Simulation summary

* adsorbate-free Ir (111) facet, surface Ir atom (bonded to 9 Ir, and to Cl and Mo of the adsorbate; 0.1 Å above the adsorbate-free surface's top heavy atom) beside the adsorbed product of the step MoCl4* → MoCl3* + Cl* (earlier: MoCl5 dissociates at its bond to Cl), adsorption density 0.98 nm⁻²: RPBE ΔSCF on r²SCAN+rVV10 geometries (remark: its lab check passed, but had no case like this; the product may have lower forms) BE(Ir 4f7/2) relative to the Fermi edge with single-line experimental calibration 60.60 eV, ΔE_B(Ir 4f7/2) relative to the substrate line -0.21 eV